Ag3PtCu2Al2 (space group Fmmm) was studied in PET-MAD-S 1.6 (machine-learned potential), where its elastic Debye temperature equals 274.6 K.
Sc4AlN5 (space group I4/m) was studied in r2SCAN, where its elastic Debye temperature equals 923.4 K.
Within PET-MAD-S 1.6 (machine-learned potential), In$_6$P$_5$Sb (space group C222) is found to have an elastic Debye temperature of 263.4 K.
Within PBEsol, K$_4$AgCl$_5$ (space group R$\bar{3}$m) is found to have an elastic Debye temperature of 170.3 K.
Within PET-OMat-S (machine-learned potential), In$_3$Al$_2$As$_4$Sb (space group Imm2) is found to have an elastic Debye temperature of 260.9 K.
LiZn$_2$InSe$_4$ (space group I$\bar{4}$2m) was studied in HISS, where its elastic Debye temperature equals 251.1 K.
WTi$_3$Si$_3$Ge (space group Pm) was studied in PBEsol, where its elastic Debye temperature equals 422.1 K.
Ag$_2$ZnI$_4$ (space group I$\bar{4}$) was studied in PBEsol, where its elastic Debye temperature equals 122.2 K.
LiRhSe2 (space group R-3m) was studied in HSE06, where its elastic Debye temperature equals 268.8 K.
ScAgAl (space group P$\bar{6}$m2) was studied in HSE06, where its elastic Debye temperature equals 396.1 K.
Within PBEsol, TaV$_2$C$_2$ (space group Immm) is found to have an elastic Debye temperature of 574.2 K.
ordered Ba$_{0.5}$Sr$_{0.5}$Te (space group R3m) was studied in PBEsol, where its elastic Debye temperature equals 180.8 K.
CsKSe (space group P42/mmc) was studied in PBEsol, where its elastic Debye temperature equals 120.5 K.
Sc$_2$SnP (space group R$\bar{3}$m) was studied in PBEsol, where its elastic Debye temperature equals 363.1 K.
FrCs$_3$I$_4$ (space group Cmmm) was studied in HSE06, where its elastic Debye temperature equals 87.39 K.
Within PBEsol, Mg$_2$TaN$_3$ (space group C2/c) is found to have an elastic Debye temperature of 497.3 K.
Within rev-vdW-DF2, Al3N2P (space group P3m1) is found to have an elastic Debye temperature of 666.0 K.
Within PBEsol, Mg$_2$Zn$_2$S$_3$Te (space group Cmmm) is found to have an elastic Debye temperature of 385.5 K.
Within MACE-MPA-0 (machine-learned potential), TaTi$_3$C$_2$ (space group P$\bar{3}$m1) is found to have an elastic Debye temperature of 409.5 K.
ZnCd4In2S8 (space group I-4m2) was studied in PET-OMAD-S (machine-learned potential), where its elastic Debye temperature equals 233.9 K.
CaSiN$_2$ (space group I$\bar{4}$2d) was studied in PBEsol, where its elastic Debye temperature equals 700.2 K.
Ti$_7$MnGe$_4$ (space group C2/m) was studied in PET-OMat-S (machine-learned potential), where its elastic Debye temperature equals 411.4 K.
In$_2$Al$_2$NSb$_3$ (space group P$\bar{4}$m2) was studied in PBEsol, where its elastic Debye temperature equals 225.5 K.
Pb$_3$ZrTi$_2$O$_9$ (space group P4mm) was studied in PBEsol (remark: doubtful: it relaxed to a cell whose proportions differ from the given one's by over 8%), where its elastic Debye temperature equals 326.2 K.